{"formula": "F-decorated V_P near the In-terminated interface of Al₂O₃ on InP(001)", "case": "d = 2.0 Å into InP, measured from interface 1 (Al₂O₃ on the upper, cation-terminated (001) face of InP)", "xc": "DFT-HSE06", "remark": "one site in one model", "net magnetic moment (spin only) in charge state -2 [μ_B]": 0.00, "length of the shortest bond formed by the F atom, with In, charge state -2 [angstrom]": 2.129, "intrinsic atomic orbital (IAO) partial charge of F in charge state -2 [e]": -0.56}
{"formula": "an O vacancy with added NH near the interface of amorphous HfO2 on amorphous InGaZn4O7", "case": "0.2 Å into the amorphous HfO2 from interface 1", "xc": "DFT-HSE06", "remark": "one site in one model; the passivant doesn't stay bonded at the defect; the defect moves or rebonds away from this site", "net magnetic moment (spin only) in charge state +4 [μ_B]": 2, "largest atomic Hirshfeld spin population, on N, charge state +4 [μ_B]": 1.14}
{"formula": "O on C's site with added H near the interface of nitrided SiO2 on the polar faces of 4H-SiC", "case": "0.9 Å inside 4H-SiC at interface 1 with nitrided SiO₂ (Si face, (0001))", "xc": "DFT-HSE06", "remark": "one site in one model", "net magnetic moment (spin only) in charge state +3 [μ_B]": 0.00}
{"formula": "extra O atom at an interstitial site near the amorphous HfO₂/amorphous In₂O₃ interface", "case": "in amorphous HfO₂, 0.3 Å away from interface 2, relaxed coordination 1 × Hf + 2 × O in charge state +2 and 3 × Hf in charge state -2", "xc": "DFT-HSE06", "remark": "one site in one model", "net magnetic moment (spin only) in charge state 0 [μ_B]": 0.00, "minimum bond length at the O atom (O–O bond), charge state 0 [angstrom]": 1.435, "intrinsic atomic orbital (IAO) partial charge of O in charge state 0 [e]": -0.43}
{"formula": "regular Si atom (as a self-trapping site) near the interface of HfO2/SiO2 on Si(001) (model 2)", "case": "site bound to 4 O in a-HfO₂, 0.5 Å away from interface 2, the first between SiO₂ and HfO₂", "xc": "DFT-HSE06", "remark": "one site in one model", "net magnetic moment (spin only) in charge state 0 [μ_B]": 0.00}
{"formula": "interstitial O near the interface of Al2O3 on Al0.25Ga0.75N(0001)", "case": "5.4 Å into the Al0.25Ga0.75N from interface 2, the N face, (000-1), of Al0.25Ga0.75N against Al2O3, bonded to 2 Al + 2 Ga at charge +2, bonded to 2 Al + 1 N at charge 0", "xc": "DFT-HSE06", "remark": "one site in one model; the defect moves or rebonds away from this site", "net magnetic moment (spin only) in charge state +1 [μ_B]": 1, "length of the shortest bond formed by the O atom, with Al, charge state +1 [angstrom]": 1.904, "intrinsic atomic orbital (IAO) partial charge of O in charge state +1 [e]": -0.77, "largest atomic Hirshfeld spin population, on N, charge state +1 [μ_B]": 0.50}
{"formula": "O-vacancy defect near the interface of an amorphous ZrO₂ film on amorphous SiO₂", "case": "at a depth of 2.7 Å in amorphous SiO₂ from interface 2, 2-fold coordinated by Si", "xc": "DFT-HSE06", "remark": "one site in one model", "net magnetic moment (spin only) in charge state +2 [μ_B]": 0.00, "shortest Si-Si distance across the vacancy in charge state +2 [angstrom]": 5.46}
{"formula": "O vacancy with added F near the amorphous Al₂O₃/amorphous SiO₂ interface", "case": "at a depth of 2.6 Å in amorphous Al₂O₃ from interface 1", "xc": "DFT-HSE06", "remark": "one site in one model", "net magnetic moment (spin only) in charge state +1 [μ_B]": 0.00, "length of the shortest bond formed by the F atom, with Al, charge state +1 [angstrom]": 1.662, "intrinsic atomic orbital (IAO) partial charge of F in charge state +1 [e]": -0.54}
{"formula": "Sb on S's site in free-standing monolayer 1T-PtS2", "xc": "DFT-HSE06", "remark": "the spin is unsure; such sites, shapes and spins missed their lab check", "spin magnetic moment per supercell, charge state +1 [μ_B]": 2}
{"formula": "B on Si's site with added H near the interface of Si4O5N2 on Si(001)", "case": "1.1 Å into the Si from interface 1", "xc": "DFT-HSE06", "remark": "one site in one model", "net magnetic moment (spin only) in charge state 0 [μ_B]": 0.00}
{"formula": "an O vacancy with added NH near the interface of monoclinic HfO2(001) on amorphous SiO2", "case": "2.0 Å into the amorphous SiO2 from interface 1", "xc": "DFT-HSE06", "remark": "one site in one model", "net magnetic moment (spin only) in charge state +1 [μ_B]": 1, "largest atomic Hirshfeld spin population, on N, charge state +1 [μ_B]": 0.79}
{"formula": "O-vacancy defect near the interface of an amorphous La₂O₃ film on amorphous HfO₂", "case": "at a depth of 5.4 Å in amorphous HfO₂ from interface 1, 3-fold coordinated by Hf", "xc": "DFT-HSE06", "remark": "one site in one model", "net magnetic moment (spin only) in charge state +2 [μ_B]": 0.00, "shortest Hf-Hf distance across the vacancy in charge state +2 [angstrom]": 3.78}
{"formula": "one H atom on unsupported pristine monolayer MoS₂ in the 1H phase", "case": "translocation transition state", "xc": "rev-vdW-DF2 on r2SCAN+rVV10 geometries", "total magnetic moment μ_tot (spin contribution) [μ_B]": 1}
{"formula": "In substituting for P near the pseudomorphic In₀.₅Ga₀.₅As/InP(001) interface", "case": "5.2-Å depth into InP relative to interface 1, bonded to 4 In atoms", "xc": "DFT-HSE06", "remark": "one site in one model", "net magnetic moment (spin only) in charge state 0 [μ_B]": 2, "minimum bond length at the In atom (In–In bond), charge state 0 [angstrom]": 2.686, "intrinsic atomic orbital (IAO) partial charge of In in charge state 0 [e]": -0.18, "largest atomic Hirshfeld spin population, on In, charge state 0 [μ_B]": 0.53}
{"formula": "O vacancy with 2 neighboring O replaced by 2 N, near the a-SiO₂/a-InGaZnO₄ interface", "case": "at a depth of 0.7 Å in amorphous InGaZnO₄ from interface 2", "xc": "DFT-HSE06", "remark": "one site in one model; its depth differs with its charge", "net magnetic moment (spin only) in charge state +3 [μ_B]": 3, "largest atomic Hirshfeld spin population, on N, charge state +3 [μ_B]": 1.52}
{"formula": "V_O–H complex near the interface of Al₂O₃ with As-terminated In₀.₅Ga₀.₅As(001)", "case": "5.2 Å into amorphous Al₂O₃ from interface 1, the upper As-terminated In₀.₅Ga₀.₅As(001) face against Al₂O₃", "xc": "DFT-HSE06", "remark": "one site in one model; the passivant doesn't stay bonded at the defect", "net magnetic moment (spin only) in charge state +3 [μ_B]": 0.00, "length of the shortest bond formed by the H atom, with O, charge state +3 [angstrom]": 0.963, "intrinsic atomic orbital (IAO) partial charge of H in charge state +3 [e]": 0.40}